| Crystal | Space group | Method | Result |
|---|---|---|---|
| Cu1 Hf1 In1 S2 Se1 | Cmcm, no. 63 | r²SCAN+SOC | spin-splitting energy ΔE (VB) 0.00 meV; valence-band spin-splitting constant 0.00 eV Å; conduction-band spin splitting 0.00 meV; spin-splitting parameter α of the conduction band 0.00 eV Å |
| Ag2 Hg7 I6 P8 | C2/m, no. 12 | r²SCAN+rVV10 | G 20.0 GPa; elastic modulus 53.4 GPa; Poisson's coefficient ν 0.33; mass density 7.31 g cm⁻³; bulk modulus 52.9 GPa; universal anisotropy index A^U 0.82 |
| Ir3Pd | I4/mmm | r2SCAN | shortest Ir–Ir distance 2.72 angstrom; d_NN(Ir–Pd) 2.72 angstrom |
| Cu1 Ni1 Sn4 | P4/mmm, no. 123 | r2SCAN | absorptive part of the interband relative permittivity at 0.5 eV 68; absorptive part of the interband relative permittivity at 0.75 eV 35; absorptive part of the interband relative permittivity at 1 eV 29; absorptive part of the interband relative permittivity at 1.25 eV 33; absorptive part of the interband relative permittivity at 1.5 eV 48; absorptive part of the interband relative permittivity at 2 eV 26 |
| Ti6CrBi2 | P-62m | r2SCAN | total DOS at the Fermi energy calculated with SOC 0.72 per eV per atom |
| Ba2CaAg2 | P4/mbm | r2SCAN | density of states at the Fermi energy 0.65 per eV per atom |
| Co3 Ir1 | Imm2, no. 44 | r2SCAN | optical reflectivity R at 450 nm 68 %; optical reflectivity R at 550 nm 66 %; optical reflectivity R at 633 nm 68 %; optical reflectivity R at 650 nm 68 % |
| Mg3 Rh2 Sr1 | P6/mmm, no. 191 | r2SCAN | Sr 4d partial density of states at the Fermi level per eV per Sr atom 0.34; Rh 4d partial density of states at the Fermi level per eV per Rh atom 0.40 |
| Cl6 In1 Np1 Pb1 | P-31c, no. 163 | r²SCAN+rVV10 | N_V (300 K) 9.6e+20 per cm³; energy offset ΔE to the next same-spin valence band 0.00 eV; energy distance to the opposite-spin VBM 1.11 eV |
| Ag1 Al7 La2 | P4mm, no. 99 | r2SCAN | E_f -0.44 eV atom⁻¹ |
| Ru2GaSn | P4/mmm | r2SCAN | optical reflectivity R at 450 nm 44 %; optical reflectivity R at 550 nm 47 %; optical reflectivity R at 633 nm 41 %; optical reflectivity R at 650 nm 40 % |
| Y6Rh5In | Immm | r2SCAN | absorptive part of the interband relative permittivity at 0.5 eV 66; absorptive part of the interband relative permittivity at 0.75 eV 32; absorptive part of the interband relative permittivity at 1 eV 23; absorptive part of the interband relative permittivity at 1.25 eV 18; absorptive part of the interband relative permittivity at 1.5 eV 13; absorptive part of the interband relative permittivity at 2 eV 8.0 |
| Au5 Sr1 | F-43m, no. 216 | r2SCAN | total DOS at the Fermi energy calculated with SOC 0.28 per eV per atom |
| Sr6In2NF | Fm-3m | r²SCAN+rVV10 | d_NN(Sr–N) 2.54 angstrom; d_NN(Sr–F) 2.72 angstrom; d_NN(Sr–In) 3.72 angstrom |
| Cu3 Pd7 | C2/m, no. 12 | r2SCAN | mean imaginary part of the interband dielectric function from 800 to 2500 nm 46 |
| In1 Sc2 Zn3 | Fmmm, no. 69 | r2SCAN | mean Bader effective charge Q_B of Sc 1.45 e; mean Bader effective charge Q_B of Zn -0.66 e; mean Bader effective charge Q_B of In -0.93 e |